Relaxed structures from a DFT study of Ni on Al's site in GaAlSb2 (P-4m2)

They can include metastable forms and reference structures, such as a clean host or a free molecule. Learned potentials proposed many of the starting structures, and made any amorphous part.

A periodic cell (Al11Ga12NiSb24, charge -1), relaxed in r2SCAN+rVV10:
48
Lattice="-4.3383 -8.6766 -6.1288 4.3383 -8.6766 6.1288 -8.6766 4.3383 6.1288" pbc="T T T"
Al -2.17 -10.723 -3.064
Al -6.477 -6.508 -3.111
Sb -2.166 -8.425 -1.589
Sb -2.182 -4.579 -1.592
Sb -2.176 -12.966 -1.542
Sb -6.495 -8.652 -1.513
Sb -6.495 -4.351 -1.524
Ga -0.004 -17.291 0.025
Ga -0.026 -13.092 0.024
Ga -8.679 -8.662 -0.005
Ga -4.281 -8.665 -0.016
Ga -0.05 -8.667 -0.016
Ga -8.648 -4.269 0.023
Ga -4.292 -4.345 -0.024
Ga -0.055 -4.34 -0.035
Sb 0 -10.874 1.494
Sb -4.328 -10.849 1.518
Sb -8.673 -6.477 1.528
Sb -4.36 -6.504 1.544
Sb 0.008 -6.5 1.533
Sb -4.325 -2.164 1.517
Sb -0.004 -2.147 1.514
Sb 0.129 -15.183 1.651
Sb -8.809 -2.171 1.657
Ni -10.849 -2.166 3.012
Al -6.532 -2.166 3.011
Al 2.16 -10.963 3.057
Al -2.15 -10.863 3.058
Al -6.494 -10.847 3.072
Al -6.517 -6.507 3.097
Al -2.174 -6.503 3.061
Al 2.166 -6.505 3.065
Al -2.165 -2.146 3.071
Sb -6.497 -13.016 4.626
Sb -6.516 -8.689 4.63
Sb -2.173 -8.685 4.592
Sb 2.183 -8.723 4.593
Sb -6.526 -4.315 4.611
Sb -2.185 -4.332 4.605
Sb -6.517 -0.007 4.605
Ga -4.327 -8.757 6.15
Ga 0.006 -8.681 6.11
Ga -4.36 -4.342 6.136
Ga -0.005 -4.335 6.118
Sb -4.343 -6.542 7.646
Sb -0.004 -6.51 7.649
Sb -4.333 -2.163 7.661
Al -2.176 -6.508 9.197

A periodic cell (Al11Ga12NiSb24, charge -1, atomic moments summing to 1.4 μB), relaxed in r2SCAN+rVV10 with forces of up to 0.13 eV/Å left:
48
Lattice="-4.3383 -8.6766 -6.1288 4.3383 -8.6766 6.1288 -8.6766 4.3383 6.1288" pbc="T T T"
Ga -4.351 -8.623 -6.072
Al -2.161 -10.805 -3.052
Al -6.541 -6.492 -3.078
Sb -2.161 -8.513 -1.664
Sb -2.167 -4.509 -1.659
Sb -2.163 -13.006 -1.518
Sb -6.507 -8.668 -1.539
Sb -6.522 -4.329 -1.507
Ga -4.284 -8.665 -0.066
Ga -0.058 -8.678 -0.059
Ga -4.282 -4.36 -0.062
Ga -0.055 -4.349 -0.058
Ga -8.669 -8.673 -0.001
Ga -0.008 -13.054 0.055
Ga -8.676 -4.286 0.066
Sb -4.334 -10.828 1.499
Sb -0.009 -10.836 1.515
Sb -8.662 -6.508 1.534
Sb -4.339 -6.517 1.506
Sb -0.01 -6.515 1.503
Sb -4.299 -2.186 1.487
Sb 0.019 -2.179 1.501
Sb 0.051 -15.176 1.658
Sb -8.732 -2.175 1.685
Ni -10.858 -2.169 2.971
Al -6.46 -2.176 3.036
Al -2.148 -2.161 3.049
Al 2.151 -10.884 3.089
Al -6.493 -10.835 3.078
Al -2.175 -10.846 3.067
Al -6.492 -6.516 3.084
Al -2.176 -6.514 3.059
Al 2.153 -6.504 3.054
Sb -6.509 -12.992 4.643
Sb -6.501 -8.683 4.645
Sb -2.193 -8.681 4.619
Sb 2.171 -8.677 4.612
Sb -6.501 -4.333 4.607
Sb -2.175 -4.335 4.591
Sb -6.501 -0.012 4.604
Ga -0.008 -8.674 6.127
Ga -4.337 -4.341 6.138
Ga -0.007 -4.335 6.124
Ga -4.338 -8.732 6.208
Sb -4.35 -6.507 7.673
Sb -0.038 -6.503 7.655
Sb -4.331 -2.167 7.662
Al -2.188 -6.493 9.23

A periodic cell (Al11Ga12NiSb24, charge +1), relaxed in r2SCAN+rVV10:
48
Lattice="-4.3383 -8.6766 -6.1288 4.3383 -8.6766 6.1288 -8.6766 4.3383 6.1288" pbc="T T T"
Ga -4.329 -8.622 -6.051
Al -6.597 -6.478 -3.056
Sb -2.165 -8.529 -1.715
Sb -2.186 -4.515 -1.716
Sb -6.515 -8.677 -1.561
Sb -2.156 -13.017 -1.495
Sb -6.552 -4.299 -1.487
Ga -4.302 -8.651 -0.1
Ga -4.303 -4.386 -0.092
Ga 0.005 -13.035 0.064
Ga -8.7 -4.293 0.095
Sb -4.333 -10.817 1.474
Sb -0.036 -10.818 1.516
Sb -8.645 -6.528 1.528
Sb -4.339 -6.527 1.494
Sb -0.027 -6.529 1.507
Sb -4.27 -2.198 1.457
Sb 0.011 -2.207 1.467
Sb 0.043 -15.159 1.756
Sb -8.71 -2.165 1.772
Al -10.836 -6.518 3.017
Ni -10.844 -2.178 2.954
Al -6.395 -2.199 3.039
Al -2.136 -2.182 3.028
Al -6.48 -10.816 3.07
Al -2.202 -10.818 3.067
Al 2.137 -10.825 3.058
Al -6.486 -6.524 3.084
Al -2.191 -6.52 3.061
Sb -6.475 -4.348 4.616
Sb -2.167 -4.341 4.587
Sb -6.48 -0.02 4.599
Sb -6.502 -12.962 4.667
Sb -6.492 -8.689 4.675
Sb -2.21 -8.68 4.652
Sb 2.17 -8.651 4.663
Ga -8.722 -4.318 6.026
Ga -8.721 -0.064 6.012
Ga -0.023 -8.663 6.137
Ga -4.315 -4.338 6.134
Ga -0.01 -4.332 6.114
Ga -4.32 -0.03 6.122
Ga -4.352 -8.702 6.242
Sb -4.343 -6.49 7.705
Sb -0.061 -6.488 7.662
Sb -4.324 -2.18 7.676
Al -6.522 -2.167 9.166
Al -2.188 -6.48 9.254

A periodic cell (Al11Ga12NiSb24, charge +1, atomic moments summing to 1.4 μB), relaxed in r2SCAN+rVV10:
48
Lattice="-4.3383 -8.6766 -6.1288 4.3383 -8.6766 6.1288 -8.6766 4.3383 6.1288" pbc="T T T"
Al -6.458 -6.497 -3.075
Ni -2.161 -6.507 -3.013
Sb -2.176 -8.58 -1.607
Sb -2.193 -4.441 -1.6
Sb -2.157 -13.011 -1.503
Sb -6.505 -8.667 -1.531
Sb -6.527 -4.326 -1.506
Ga -4.317 -8.671 -0.034
Ga -8.696 -4.314 0.025
Ga -4.33 -4.349 -0.031
Sb -4.322 -10.841 1.51
Sb -0.006 -10.845 1.52
Sb -8.678 -6.508 1.523
Sb -4.341 -6.513 1.52
Sb -0.008 -6.512 1.527
Sb -4.36 -2.171 1.515
Sb -0.023 -2.172 1.51
Sb 0.166 -15.175 1.644
Sb -8.839 -2.17 1.64
Al -10.855 -6.5 3.035
Al -6.553 -2.179 3.042
Al -6.493 -10.833 3.055
Al -2.168 -10.838 3.067
Al -6.508 -6.5 3.061
Al -2.179 -6.51 3.066
Al -2.189 -2.168 3.058
Sb -6.502 -13.004 4.61
Sb -6.502 -8.675 4.611
Sb -2.188 -8.681 4.629
Sb 2.18 -8.675 4.633
Sb -6.506 -4.336 4.612
Sb -2.17 -4.338 4.604
Sb -6.511 -0.005 4.601
Ga -8.656 -12.984 6.148
Ga -8.656 -8.697 6.146
Ga -0.002 -8.676 6.123
Ga -8.704 -4.328 6.085
Ga -4.333 -4.334 6.125
Ga 0.001 -4.335 6.12
Ga -8.709 -0.02 6.078
Ga -4.338 -0.007 6.111
Ga -4.357 -8.704 6.157
Sb -4.322 -6.512 7.662
Sb 0.031 -6.504 7.654
Sb -4.331 -2.168 7.658
Al -6.502 -6.516 9.174
Al -2.145 -6.508 9.193
Al -6.508 -2.166 9.175

A periodic cell (Al11Ga12NiSb24, charge -3), relaxed in r2SCAN+rVV10 with forces of up to 0.16 eV/Å left:
48
Lattice="-4.3383 -8.6766 -6.1288 4.3383 -8.6766 6.1288 -8.6766 4.3383 6.1288" pbc="T T T"
Al -6.42 -6.509 -3.122
Al -2.159 -10.8 -2.969
Sb -2.136 -8.498 -1.669
Sb -2.123 -4.519 -1.671
Sb -2.155 -13.026 -1.507
Sb -6.466 -8.649 -1.505
Sb -6.457 -4.37 -1.515
Ga -4.206 -4.312 -0.061
Ga -4.212 -8.702 -0.041
Ga -0.083 -8.72 -0.032
Ga -8.67 -8.645 -0.007
Ga -0.083 -4.286 -0.016
Ga -0.006 -17.255 0.081
Ga -0.007 -13.127 0.081
Ga -8.615 -4.253 0.055
Sb -4.335 -10.857 1.545
Sb 0.033 -10.881 1.525
Sb -8.687 -6.488 1.543
Sb -4.327 -6.499 1.489
Sb 0.027 -6.506 1.471
Sb -4.327 -2.165 1.535
Sb 0.042 -2.136 1.546
Sb 0.235 -15.192 1.695
Sb -8.845 -2.175 1.67
Al -2.143 -6.506 3.03
Al -6.553 -2.154 3.013
Al -6.5 -10.863 3.11
Al -2.135 -10.881 3.072
Al -6.489 -6.515 3.066
Al 2.16 -6.506 3.062
Ni -10.808 -2.171 3.086
Al -2.145 -2.132 3.072
Al 2.158 -10.895 3.154
Sb -6.504 -8.674 4.636
Sb -2.162 -8.674 4.583
Sb 2.19 -8.669 4.611
Sb -6.529 -4.322 4.594
Sb -2.176 -4.334 4.596
Sb -6.528 -0.006 4.615
Sb -6.492 -13.033 4.659
Ga 0.007 -8.675 6.127
Ga -4.36 -4.357 6.134
Ga -0.002 -4.348 6.139
Ga -4.308 -8.771 6.184
Sb -4.371 -6.532 7.663
Sb 0 -6.514 7.677
Sb -4.322 -2.163 7.651
Al -2.191 -6.502 9.211

A periodic cell (Al11Ga12NiSb24, charge -2, atomic moments summing to 0.8 μB), relaxed in r2SCAN+rVV10:
48
Lattice="-4.3383 -8.6766 -6.1288 4.3383 -8.6766 6.1288 -8.6766 4.3383 6.1288" pbc="T T T"
Al -6.469 -6.505 -3.106
Al -2.172 -10.753 -3.03
Sb -2.165 -8.471 -1.627
Sb -2.173 -4.538 -1.633
Sb -2.176 -12.985 -1.54
Sb -6.491 -8.655 -1.513
Sb -6.489 -4.353 -1.518
Ga -0.015 -17.286 0.045
Ga -0.025 -13.092 0.035
Ga -8.678 -8.657 -0.002
Ga -4.261 -8.681 -0.026
Ga -0.074 -8.695 -0.026
Ga -8.645 -4.269 0.039
Ga -4.267 -4.333 -0.036
Ga -0.078 -4.323 -0.035
Sb 0.01 -10.872 1.506
Sb -4.334 -10.849 1.526
Sb -8.68 -6.485 1.531
Sb -4.349 -6.505 1.52
Sb 0.004 -6.506 1.503
Sb -4.328 -2.167 1.518
Sb 0.008 -2.156 1.517
Sb 0.128 -15.182 1.635
Sb -8.8 -2.173 1.644
Ni -10.849 -2.169 3.011
Al -6.534 -2.159 3.018
Al -6.5 -10.852 3.084
Al -2.149 -10.868 3.064
Al 2.159 -10.93 3.097
Al -6.508 -6.506 3.084
Al -2.168 -6.505 3.051
Al 2.153 -6.501 3.063
Al -2.16 -2.142 3.068
Sb -6.503 -13.018 4.633
Sb -6.511 -8.681 4.624
Sb -2.172 -8.68 4.59
Sb 2.181 -8.696 4.59
Sb -6.532 -4.317 4.604
Sb -2.185 -4.332 4.599
Sb -6.524 -0.006 4.609
Ga 0.006 -8.678 6.117
Ga -4.363 -4.344 6.138
Ga -0.006 -4.339 6.125
Ga -4.323 -8.756 6.165
Sb -4.352 -6.531 7.65
Sb -0.007 -6.511 7.655
Sb -4.336 -2.162 7.657
Al -2.183 -6.504 9.205

A periodic cell (Al11Ga12NiSb24, atomic moments summing to 2 μB), relaxed in r2SCAN+rVV10:
48
Lattice="-4.3383 -8.6766 -6.1288 4.3383 -8.6766 6.1288 -8.6766 4.3383 6.1288" pbc="T T T"
Ga -4.319 -8.641 -6.09
Al -2.177 -10.855 -3.074
Al -6.458 -6.494 -3.068
Ni -2.158 -6.506 -3.002
Sb -2.174 -8.607 -1.629
Sb -2.185 -4.412 -1.625
Sb -2.153 -13.022 -1.504
Sb -6.504 -8.67 -1.536
Sb -6.524 -4.326 -1.506
Ga 0.019 -13.044 0.039
Ga -4.309 -8.677 -0.039
Ga -0.04 -8.678 -0.045
Ga -8.696 -4.308 0.039
Ga -4.314 -4.344 -0.036
Ga -0.043 -4.348 -0.047
Sb -4.326 -10.84 1.51
Sb -0.001 -10.841 1.522
Sb -8.679 -6.511 1.519
Sb -4.334 -6.514 1.503
Sb -0.014 -6.513 1.509
Sb -4.361 -2.176 1.511
Sb -0.017 -2.178 1.51
Sb 0.163 -15.179 1.641
Sb -8.832 -2.167 1.627
Al -6.555 -2.177 3.047
Al -6.498 -10.835 3.063
Al -2.168 -10.841 3.071
Al -6.504 -6.504 3.055
Al -2.178 -6.512 3.065
Al -2.186 -2.166 3.057
Sb -6.504 -13.004 4.609
Sb -6.506 -8.671 4.608
Sb -2.188 -8.68 4.624
Sb 2.183 -8.66 4.632
Sb -6.511 -4.339 4.602
Sb -2.169 -4.337 4.597
Sb -6.514 -0.007 4.598
Ga -0.003 -8.675 6.13
Ga -4.336 -4.338 6.126
Ga 0.001 -4.339 6.126
Ga -4.338 -0.003 6.116
Ga -4.358 -8.704 6.165
Sb -4.325 -6.507 7.657
Sb 0.028 -6.505 7.657
Sb -4.334 -2.168 7.651
Al -6.5 -6.493 9.194
Al -2.15 -6.505 9.201
Al -6.516 -2.165 9.177

A periodic cell (Al23Ga24NiSb48, charge +1, atomic moments summing to 1.4 μB), relaxed in r2SCAN+rVV10:
96
Lattice="8.6766 0 -12.2576 4.3383 13.0149 -6.1288 8.6766 4.3383 12.2576" pbc="T T T"
Sb 15.197 13.124 -13.872
Sb 10.838 8.67 -13.793
Sb 10.852 13.014 -13.797
Ga 13.006 8.681 -12.275
Ga 13.03 13.046 -12.298
Ga 8.682 0.031 -12.237
Ga 8.676 4.312 -12.236
Sb 13.029 10.857 -10.759
Sb 8.678 6.504 -10.748
Sb 13.011 6.502 -10.732
Sb 8.672 10.85 -10.747
Sb 17.361 15.193 -10.745
Sb 8.823 2.163 -10.643
Al 6.547 2.173 -9.216
Ni 10.856 2.153 -9.195
Al 10.833 6.476 -9.195
Al 10.837 10.862 -9.202
Al 15.186 10.851 -9.202
Al 15.187 15.18 -9.205
Sb 10.85 4.192 -7.756
Sb 6.513 4.333 -7.666
Sb 6.502 8.68 -7.667
Sb 10.855 8.663 -7.667
Sb 15.19 8.675 -7.667
Sb 6.502 13.017 -7.651
Sb 15.184 13.017 -7.659
Sb 10.839 13.027 -7.634
Ga 8.697 4.34 -6.173
Ga 12.981 4.326 -6.172
Ga 8.67 8.674 -6.143
Ga 13.021 8.672 -6.139
Ga 8.648 13.038 -6.102
Ga 13.018 13.002 -6.128
Ga 17.35 13.011 -6.134
Sb 4.334 2.175 -4.628
Sb 8.682 2.184 -4.624
Sb 4.338 6.508 -4.618
Sb 8.681 6.495 -4.617
Sb 13.007 6.499 -4.63
Sb 4.339 10.85 -4.616
Sb 8.678 10.841 -4.612
Sb 13.021 10.834 -4.604
Sb 17.352 10.845 -4.614
Sb 12.984 15.177 -4.618
Sb 17.334 15.179 -4.612
Al 6.494 2.166 -3.075
Al 6.495 6.501 -3.062
Al 10.85 6.494 -3.074
Al 15.18 6.494 -3.084
Al 10.847 10.839 -3.069
Al 15.193 10.827 -3.06
Al 6.5 10.875 -3.073
Al 15.161 15.181 -3.075
Al 19.513 15.184 -3.083
Sb 2.159 4.324 -1.523
Sb 6.501 4.315 -1.501
Sb 10.85 4.329 -1.529
Sb 15.19 4.35 -1.516
Sb 15.186 8.648 -1.52
Sb 6.516 8.684 -1.522
Sb 10.859 8.666 -1.537
Sb 10.843 13.01 -1.528
Sb 15.174 13.008 -1.536
Ga 4.303 4.319 0.026
Ga 8.684 4.335 -0.002
Ga 13.019 4.333 -0.005
Ga 8.692 8.676 -0.013
Ga 13.019 8.677 -0.005
Ga 8.655 13.037 -0.034
Ga 13.012 13.017 -0.008
Ga 17.344 13.02 -0.016
Sb 8.692 6.509 1.516
Sb 13.043 6.507 1.506
Sb 8.666 10.854 1.494
Sb 13.012 10.851 1.511
Sb 13.006 15.188 1.508
Sb 4.215 2.158 1.617
Al 10.869 6.507 3.05
Al 10.838 10.852 3.042
Al 6.469 2.165 3.059
Al 6.517 6.505 3.054
Al 15.18 10.846 3.051
Al 10.849 15.192 3.065
Al 15.173 15.192 3.053
Sb 6.497 4.334 4.598
Sb 10.837 4.337 4.591
Sb 10.839 8.68 4.583
Sb 10.837 13.014 4.592
Ga 8.67 4.34 6.116
Ga 13.009 4.342 6.109
Ga 8.678 8.678 6.118
Ga 13.007 8.682 6.109
Ga 13.006 13.016 6.114
Sb 8.674 6.511 7.634
Al 10.838 6.5 9.18
Al 10.84 10.839 9.184

A periodic cell (Al23Ga24NiSb48, charge -1, atomic moments summing to 1.5 μB), relaxed in r2SCAN+rVV10:
96
Lattice="8.6766 0 -12.2576 4.3383 13.0149 -6.1288 8.6766 4.3383 12.2576" pbc="T T T"
Al 10.844 6.493 -15.291
Al 10.854 10.853 -15.315
Sb 15.192 13.19 -13.912
Sb 10.847 8.681 -13.771
Sb 10.85 13.025 -13.778
Ga 8.685 13.016 -12.25
Ga 13.077 13.031 -12.322
Ga 8.661 0.052 -12.206
Ga 8.656 4.284 -12.211
Ga 8.68 8.671 -12.238
Ga 13.021 8.67 -12.248
Sb 13.019 10.866 -10.76
Sb 17.356 15.178 -10.757
Sb 8.674 6.492 -10.728
Sb 13.002 6.495 -10.731
Sb 8.671 10.849 -10.718
Sb 8.685 2.17 -10.614
Ni 10.83 2.168 -9.33
Al 10.84 6.443 -9.171
Al 6.504 6.503 -9.186
Al 10.856 10.843 -9.196
Al 15.184 10.843 -9.211
Al 6.503 10.864 -9.163
Al 15.184 15.177 -9.22
Sb 10.843 4.161 -7.781
Sb 10.842 8.655 -7.665
Sb 15.187 8.676 -7.66
Sb 15.19 13.012 -7.665
Sb 6.506 4.332 -7.647
Sb 6.504 8.676 -7.643
Sb 6.502 13.032 -7.609
Sb 10.834 13.014 -7.645
Ga 8.732 4.321 -6.186
Ga 12.955 4.314 -6.193
Ga 4.339 4.34 -6.124
Ga 4.337 8.681 -6.111
Ga 8.681 8.68 -6.123
Ga 13.012 8.67 -6.139
Ga 13.02 13.01 -6.144
Ga 17.354 13.01 -6.129
Ga 8.678 13.07 -6.076
Sb 4.332 2.172 -4.595
Sb 8.673 2.164 -4.628
Sb 4.332 6.504 -4.589
Sb 8.678 6.488 -4.632
Sb 13.005 6.485 -4.642
Sb 13.016 10.841 -4.614
Sb 17.356 10.843 -4.594
Sb 4.347 10.858 -4.596
Sb 8.674 10.856 -4.607
Sb 13.056 15.182 -4.624
Sb 17.365 15.181 -4.607
Al 6.517 2.167 -3.067
Al 6.516 6.508 -3.065
Al 10.845 6.503 -3.088
Al 15.164 6.501 -3.078
Al 15.18 10.841 -3.059
Al 10.844 10.854 -3.069
Al 10.891 15.181 -3.086
Al 15.202 15.185 -3.06
Al 2.167 2.173 -3.04
Al 6.515 10.908 -3.043
Sb 2.164 4.327 -1.477
Sb 6.491 4.334 -1.518
Sb 10.844 4.332 -1.545
Sb 15.188 4.346 -1.517
Sb 6.504 8.698 -1.536
Sb 10.841 8.672 -1.542
Sb 15.182 8.665 -1.523
Sb 10.847 13.022 -1.523
Sb 15.19 13.014 -1.514
Ga 8.623 13.026 -0.062
Ga 8.679 4.338 -0.018
Ga 13.007 4.334 -0.013
Ga 8.673 8.676 -0.011
Ga 13.004 8.675 -0.011
Ga 13.011 13.015 0.003
Ga 4.34 4.28 0.057
Sb 8.661 6.506 1.514
Sb 12.969 6.504 1.509
Sb 13.012 10.845 1.523
Sb 8.67 10.859 1.494
Sb 13.015 15.184 1.537
Sb 4.31 2.166 1.66
Al 15.132 6.51 3.047
Al 6.495 6.497 3.063
Al 10.819 6.508 3.066
Al 10.832 10.85 3.053
Al 10.833 15.191 3.065
Sb 6.504 4.326 4.604
Sb 10.846 4.34 4.615
Sb 10.839 8.682 4.606
Sb 10.85 13.016 4.606
Ga 8.668 4.337 6.134
Ga 8.673 8.674 6.135
Sb 8.678 6.505 7.663

A periodic cell (Al23Ga24NiSb48, atomic moments summing to 2 μB), relaxed in r2SCAN+rVV10:
96
Lattice="8.6766 0 -12.2576 4.3383 13.0149 -6.1288 8.6766 4.3383 12.2576" pbc="T T T"
Al 10.843 6.506 -15.32
Sb 15.183 13.129 -13.869
Sb 10.844 8.678 -13.782
Sb 10.852 13.02 -13.783
Ga 8.678 8.673 -12.255
Ga 13.012 8.679 -12.255
Ga 13.045 13.024 -12.288
Ga 8.686 0.032 -12.226
Ga 8.688 4.305 -12.227
Sb 8.68 6.498 -10.734
Sb 13.015 6.503 -10.737
Sb 8.673 10.846 -10.734
Sb 13.014 10.858 -10.742
Sb 17.354 15.184 -10.74
Sb 8.802 2.17 -10.644
Al 6.55 2.172 -9.201
Ni 10.845 2.166 -9.186
Al 10.848 6.475 -9.187
Al 10.84 10.842 -9.192
Al 15.18 10.843 -9.198
Al 6.504 10.851 -9.189
Sb 10.838 4.221 -7.744
Sb 6.516 4.339 -7.657
Sb 6.506 8.677 -7.654
Sb 10.841 8.661 -7.651
Sb 15.184 8.673 -7.654
Sb 15.177 13.013 -7.657
Sb 6.504 13.02 -7.643
Sb 10.832 13.014 -7.643
Ga 8.704 4.326 -6.155
Ga 12.978 4.32 -6.165
Ga 4.341 0 -6.131
Ga 4.343 4.338 -6.135
Ga 4.339 8.679 -6.128
Ga 8.673 8.68 -6.125
Ga 13.013 8.669 -6.131
Ga 8.661 13.048 -6.097
Ga 13.01 13.01 -6.129
Ga 17.346 13.013 -6.13
Sb 4.336 2.169 -4.607
Sb 8.669 2.165 -4.613
Sb 4.336 6.505 -4.607
Sb 8.681 6.498 -4.618
Sb 13.005 6.49 -4.623
Sb 13.014 10.837 -4.605
Sb 17.351 10.842 -4.606
Sb 4.335 10.852 -4.605
Sb 8.67 10.854 -4.604
Sb 12.991 15.178 -4.605
Sb 17.343 15.182 -4.607
Al 2.166 2.171 -3.06
Al 6.505 2.17 -3.061
Al 10.842 2.166 -3.074
Al 6.506 6.509 -3.069
Al 10.845 6.504 -3.069
Al 15.174 6.499 -3.069
Al 10.841 10.844 -3.066
Al 15.186 10.838 -3.058
Al 6.503 10.878 -3.056
Al 15.168 15.181 -3.065
Al 19.517 15.188 -3.065
Sb 2.169 4.338 -1.516
Sb 6.493 4.34 -1.514
Sb 10.846 4.333 -1.527
Sb 15.192 4.343 -1.511
Sb 6.505 8.687 -1.525
Sb 10.848 8.673 -1.524
Sb 15.194 8.664 -1.514
Sb 10.832 13.016 -1.529
Sb 15.18 13.012 -1.52
Ga 4.324 4.309 0.032
Ga 8.673 4.33 -0.004
Ga 13.015 4.339 0
Ga 8.676 8.671 -0.003
Ga 13.019 8.67 -0.001
Ga 8.643 13.024 -0.03
Ga 13.005 13.014 -0.003
Sb 8.682 6.5 1.519
Sb 13.036 6.505 1.527
Sb 13.009 10.844 1.518
Sb 8.665 10.851 1.506
Sb 13.013 15.184 1.522
Sb 4.209 2.169 1.612
Al 6.461 2.167 3.053
Al 6.509 6.504 3.061
Al 10.857 6.507 3.062
Al 15.183 10.846 3.059
Al 10.836 10.855 3.053
Al 10.847 15.189 3.068
Sb 6.498 4.333 4.601
Sb 10.845 4.337 4.603
Sb 10.847 8.682 4.596
Sb 10.842 13.017 4.608
Ga 8.671 4.337 6.125
Ga 8.678 8.673 6.126
Sb 8.672 6.505 7.652

A periodic cell (Al23Ga24NiSb48, charge -2, atomic moments summing to 0.8 μB), relaxed in r2SCAN+rVV10:
96
Lattice="8.6766 0 -12.2576 4.3383 13.0149 -6.1288 8.6766 4.3383 12.2576" pbc="T T T"
Al 10.87 10.853 -15.316
Sb 15.192 13.221 -13.947
Sb 10.85 8.675 -13.773
Sb 10.866 13.031 -13.785
Ga 8.696 13.016 -12.265
Ga 13.106 13.029 -12.331
Ga 8.658 0.063 -12.226
Ga 8.667 4.258 -12.196
Ga 8.682 8.659 -12.238
Ga 13.021 8.661 -12.238
Sb 13.026 10.862 -10.761
Sb 17.35 15.183 -10.767
Sb 8.692 6.481 -10.723
Sb 12.994 6.478 -10.73
Sb 8.679 10.846 -10.731
Sb 8.779 2.138 -10.621
Ni 10.838 2.245 -9.259
Al 6.52 6.499 -9.183
Al 10.867 10.841 -9.204
Al 15.186 10.838 -9.203
Al 6.51 10.86 -9.175
Al 10.846 6.437 -9.137
Sb 10.837 4.179 -7.728
Sb 6.532 4.322 -7.652
Sb 10.845 8.664 -7.66
Sb 15.181 8.672 -7.651
Sb 10.858 13.008 -7.665
Sb 15.197 13.014 -7.662
Sb 6.513 8.676 -7.644
Sb 6.512 13.016 -7.621
Ga 8.743 4.364 -6.155
Ga 12.937 4.357 -6.162
Ga 4.36 4.332 -6.137
Ga 4.345 8.683 -6.108
Ga 8.686 8.685 -6.11
Ga 13.006 8.677 -6.123
Ga 13.026 13.021 -6.141
Ga 17.359 13.009 -6.124
Ga 8.706 13.081 -6.103
Sb 4.343 2.167 -4.599
Sb 8.681 2.172 -4.638
Sb 4.339 6.498 -4.597
Sb 8.667 6.511 -4.592
Sb 13.016 6.511 -4.601
Sb 17.361 10.837 -4.592
Sb 4.356 10.864 -4.608
Sb 8.669 10.868 -4.617
Sb 13.014 10.854 -4.606
Sb 13.029 15.182 -4.602
Sb 17.372 15.183 -4.602
Al 6.534 2.167 -3.073
Al 10.847 2.167 -3.092
Al 10.844 6.521 -3.063
Al 15.173 6.51 -3.054
Al 15.181 10.839 -3.056
Al 10.833 10.864 -3.067
Al 15.197 15.182 -3.065
Al 2.173 2.162 -3.044
Al 2.177 6.486 -3.036
Al 6.507 6.512 -3.043
Al 6.516 10.922 -3.033
Sb 2.165 4.322 -1.486
Sb 6.49 4.329 -1.512
Sb 10.843 4.335 -1.536
Sb 15.182 4.328 -1.531
Sb 6.502 8.704 -1.527
Sb 10.836 8.69 -1.52
Sb 15.192 8.675 -1.505
Sb 10.834 13.028 -1.518
Sb 15.188 13.012 -1.514
Ga 8.59 13.025 -0.069
Ga 8.675 4.329 -0.009
Ga 13.012 4.338 -0.01
Ga 8.665 8.677 0.009
Ga 13.008 8.67 0
Ga 13.003 13.009 -0.002
Ga 4.336 4.245 0.065
Sb 8.659 6.498 1.525
Sb 12.998 6.502 1.527
Sb 13.022 10.841 1.531
Sb 8.674 10.866 1.505
Sb 13.017 15.179 1.529
Sb 4.228 2.127 1.645
Al 6.482 2.162 3.022
Al 15.207 6.507 3.018
Al 10.824 15.181 3.05
Al 6.486 6.49 3.069
Al 10.831 6.502 3.064
Al 10.839 10.847 3.059
Sb 6.479 4.318 4.606
Sb 10.844 4.335 4.614
Sb 10.849 8.676 4.608
Sb 10.853 13.015 4.609
Ga 8.652 4.332 6.12
Ga 8.675 8.667 6.135
Sb 8.675 6.497 7.664

A periodic cell (Al11Ga12NiSb24, charge -1, atomic moments summing to 1.5 μB), relaxed in r2SCAN+rVV10:
48
Lattice="-4.3383 -8.6766 -6.1288 4.3383 -8.6766 6.1288 -8.6766 4.3383 6.1288" pbc="T T T"
Al -6.531 -6.49 -3.087
Ni -2.221 -6.509 -3.132
Al -2.159 -10.794 -3.048
Sb -2.129 -8.524 -1.634
Sb -2.145 -4.499 -1.63
Sb -2.166 -12.996 -1.528
Sb -6.496 -8.66 -1.538
Sb -6.516 -4.334 -1.507
Ga -4.273 -8.665 -0.062
Ga -4.278 -4.35 -0.052
Ga -0.024 -17.303 0.042
Ga -0.02 -13.051 0.043
Ga -8.668 -8.673 -0.006
Ga -0.037 -8.682 -0.03
Ga -0.047 -4.34 -0.03
Ga -8.676 -4.285 0.064
Sb -4.333 -10.83 1.501
Sb -0.002 -10.85 1.52
Sb -8.666 -6.506 1.529
Sb -4.343 -6.513 1.506
Sb 0.007 -6.514 1.517
Sb -4.313 -2.183 1.504
Sb 0.02 -2.162 1.507
Sb 0.037 -15.174 1.616
Sb -8.758 -2.175 1.679
Al -6.49 -2.178 3.04
Al 2.157 -10.898 3.09
Al -6.498 -10.841 3.072
Al -2.171 -10.85 3.068
Al -6.496 -6.519 3.08
Al -2.173 -6.517 3.056
Al 2.164 -6.505 3.061
Al -2.149 -2.156 3.053
Sb -6.511 -12.996 4.642
Sb -6.511 -8.688 4.638
Sb -2.193 -8.682 4.616
Sb 2.163 -8.689 4.604
Sb -6.502 -4.337 4.606
Sb -2.17 -4.336 4.586
Sb -6.508 -0.014 4.607
Ga -0.009 -8.676 6.129
Ga -4.333 -4.351 6.13
Ga -0.003 -4.335 6.122
Ga -4.348 -8.738 6.197
Sb -4.332 -2.173 7.65
Sb -4.35 -6.516 7.665
Sb -0.039 -6.503 7.655
Al -2.19 -6.497 9.226
